| Compound | Space group | System | Functional | Remark | Result |
|---|---|---|---|---|---|
| gas-phase dissociative electron attachment e⁻ + GeH2Ph → GeHPh + H⁻ | - | - | ωB97M-V//ωB97X-D3(BJ) | not checked against measurements | thermochemical threshold energy at 0 K 1.46 eV |
| gas-phase dissociative electron attachment e⁻ + SnH3(NHtBu) → SnH2(NHtBu) + H⁻ | - | - | B2GP-PLYP-D3(BJ)//ωB97X-D3(BJ) | not checked against measurements | thermochemical threshold energy at 0 K 2.45 eV |
| RuO3 adsorbed on Al-terminated RuAl(100) | - | - | r2SCAN+rVV10//rev-vdW-DF2 | the same calculation in rev-vdW-DF2 missed its lab check on binding energies | harmonic free energy of adsorption at 10 Pa (200 °C) -5.44 eV; harmonic free energy of adsorption at 10 Pa (300 °C) -5.14 eV; harmonic free energy of adsorption at 10 Pa (400 °C) -4.85 eV |
| ZrCp(NMe2)3 adsorbed on α-cristobalite SiO2(101) with 4.9 single silanols per nm² | - | coverage 0.61 per nm², intact | r2SCAN+rVV10 | at best metastable, as a reacted form is lower in r2SCAN+rVV10 | shortest hydrogen bond (O-H···N, from the surface's H to the acceptor) 1.43 Å; largest change in Zr-N bond length on adsorption 0.120 Å; largest change in Zr-C bond length on adsorption -0.083 Å; largest change in C-N bond length on adsorption 0.024 Å |
| CH4(ads) → CH3(ads) + H(ads) on the Mo(321) surface | - | - | harmonic transition-state theory on RPBE//rev-vdW-DF2 | the reactant is unbound in this method, so this means little | log10 of the forward rate constant in s⁻¹ (200 °C) 5.9; log10 of the forward rate constant in s⁻¹ (300 °C) 6.9; log10 of the forward rate constant in s⁻¹ (400 °C) 7.6 |
| solution equilibrium [Ru(H2O)6]^3+ + C6H15NO3 <=> [Ru(C6H15NO3)(H2O)3]^3+ + 3 H2O with water as the solvent | - | ligand, in any protonation state: triethanolamine | LC-ωPBE-D3(BJ)/SMD//B3LYP-D4 with no outer waters | the same calculation in ωB97M-V/SMD missed its lab check; the method's mean absolute error on like measurements is 8.8 log units | log10 of the binding constant at 25 °C 21.2 |
| theta-Al2O3 | C2/m, no. 12 | defect pair of Cl substituting for O and a missing O atom, lowest-energy structure on the migration pathway | DFT-PBEsol | not checked against measurements | relaxation volume (charge +3, Fermi level at the valence band top) 10.6 Å³; relaxation volume (charge +3, Fermi level at the conduction band bottom) 32.1 Å³ |
| the reaction SiH3Cl* → SiH2Cl* + H* on Si-terminated C54-TiSi2(111) precovered with 10.3 Cl per nm² | - | 1.36 nm² cell | RPBE//rev-vdW-DF2 | the surface itself rearranges; the layer rearranges into a lower form than its reference; the layer has a lower arrangement that the search missed; counts from the reactant's rearranged layer; the top may be too high, as its layer is in a higher form than the reactant's; may include a further rebuilding of the surface; the reactant is unbound in this method, so this means little | activation barrier from the adsorbed reactant 1.92 eV |
| substitutional selenium on the tungsten sublattice of a suspended 2H-WSe2 monolayer at 2% compressive biaxial strain | - | - | dielectric-dependent range-separated hybrid r2SCAN | an unsure charge correction; a charge is only barely stable; such values missed their lab check | transition level above valence band (-1/-2) 2.62 eV; transition level below conduction band (-1/-2) 0.05 eV; transition level relative to the vacuum level (-1/-2) -3.08 eV |
| interstitial H in amorphous In-Ga-Zn-O with an In:Ga:Zn atomic ratio of 1:3:2 | - | mean value over samples | DD-PBE0 | a learned potential made the glass; the activation energy is too high, to judge by measurements | long-range migration barrier from the deepest site (charge +1) 1.40 eV |
| gas-phase reaction e + TiF4(OH2) → H2O⁺ + TiF4 + 2e | - | - | r2SCAN-D4//ωB97X-D3(BJ) | not checked against measurements | thermochemical threshold energy at 0 K 12.85 eV |
| the reaction Al(dmap)Cl* → AlCl* + dmap* on Al/Ni-terminated NiAl(110) | - | dmap: 1-dimethylamino-2-propoxide | RPBE//rev-vdW-DF2 | this method puts whole depositions too far uphill | reaction energy (each species adsorbed separately) 1.16 eV |
| the gas-phase dissociation ZnH(OMe)⁻ → Zn(OMe) + H⁻ | - | - | ωB97M-V//ωB97X-D3(BJ) | not checked against measurements; the ion is at best metastable | dissociation energy at 0 K 2.61 eV |
| InGaZnO4 | P2/m | interstitial N, Ga and Zn ordered in rows, charge +1, spin 1, about Cs symmetry, nucleus: O with 1 Ga at 1.93 Å and 3 In at 2.19 to 2.23 Å, 2.66 Å from the atom with the most spin | r2SCAN on HSE06 geometries | this charge is never the stable one; in a test radical the isotropic part was over 25% off the all-electron value | isotropic ¹⁷O hyperfine coupling a -6.63 MHz; axial ¹⁷O hyperfine coupling b (A∥ = a + 2b) 1.81 MHz |
| gas-phase dissociative ionization e⁻ + GaH2(NHtBu) → GaH2⁺ + NHtBu + 2 e⁻ | - | - | CCSD(T)//ωB97X-D3(BJ) | not checked against measurements | thermochemical threshold energy at 0 K 10.84 eV |
| gas-phase protolysis Rh(EtCp)(CO)2 + HI → RhI(CO)2 + EtCpH | - | EtCpH: 1-ethylcyclopentadiene | transition-state theory with Eckart tunneling on ωB97M-V//ωB97X-D3(BJ) | this method missed its lab check on rates | log10 of the rate constant in cm³ molecule⁻¹ s⁻¹ (100 °C, high-pressure limit) -24.8; log10 of the rate constant in cm³ molecule⁻¹ s⁻¹ (200 °C, high-pressure limit) -22.5; log10 of the rate constant in cm³ molecule⁻¹ s⁻¹ (300 °C, high-pressure limit) -21.0; log10 of the rate constant in cm³ molecule⁻¹ s⁻¹ (400 °C, high-pressure limit) -19.9 |